First-principles data

Q: What does r²SCAN+rVV10 give for SiH3Me adsorbed on α-cristobalite SiO2(101) with 4.9 single silanols per nm² (not dissociated, surface concentration 0.61E14 cm-2)?
A: The shortest nonbonded distance from adsorbate H to surface H is 1.80 Å, the largest change in Si-H bond length on adsorption is 0.010 Å, the largest change in Si-C bond length on adsorption is -0.005 Å and the largest change in C-H bond length on adsorption is 0.001 Å.

Q: What does r²SCAN+rVV10 give for SiHMe3 adsorbed on β-Si3N4(0001) with 6.0 F and 6.0 NH per nm² (not dissociated, surface concentration 0.67E14 cm-2)?
A: The shortest nonbonded distance from adsorbate H to surface H is 2.10 Å.

Q: What does r²SCAN+rVV10 give for SiH(NMe2)3 adsorbed on TiN(111), with a full layer of NH in the places of the next N (not dissociated, surface concentration 1.08E14 cm-2) (remark: an idealized termination)?
A: The shortest nonbonded distance from adsorbate H to surface H is 2.06 Å and the largest change in Si-N bond length on adsorption is 0.014 Å.

Task: estimate the r²SCAN+rVV10 result for C2H6 on H-terminated 4H-SiC(0001), all top-layer Si dangling bonds capped by H (not dissociated, surface concentration 1.02E14 cm-2).
Answer: shortest nonbonded distance from adsorbate H to surface H 2.50 Å, largest change in C-H bond length on adsorption 0.001 Å and largest change in C-C bond length on adsorption 0.000 Å

Task: estimate the r²SCAN+rVV10 result for W(NtBu)2(NMe2)2 adsorbed on hydroxylated α-Al2O3(0001), with 15.3 bridging OH per nm² (not dissociated, surface concentration 0.73E14 cm-2).
Answer: shortest nonbonded distance from adsorbate H to surface H 2.08 Å

Task: estimate the r²SCAN+rVV10 result for EtCOOH adsorbed on Si(100)-(2×1), with one H on each dimer atom (not dissociated, surface concentration 0.85E14 cm-2) (remark: at best metastable, as a reacted form is lower in r2SCAN+rVV10).
Answer: shortest nonbonded distance from adsorbate H to surface H 2.11 Å and largest change in C-O bond length on adsorption -0.010 Å

Task: estimate the r²SCAN+rVV10 result for imidazole adsorbed on Si0.5Ge0.5(100)-(2×1), with one H on each dimer atom (not dissociated, surface concentration 0.82E14 cm-2) (remark: one random arrangement of the alloy).
Answer: shortest nonbonded distance from adsorbate H to surface H 1.97 Å

Q: What does r²SCAN+rVV10 give for HCl adsorbed on H-terminated diamond(111) (one H per surface C) (not dissociated, surface concentration 1.14E14 cm-2)?
A: The shortest nonbonded distance from adsorbate H to surface H is 1.97 Å and the largest change in Cl-H bond length on adsorption is 0.007 Å.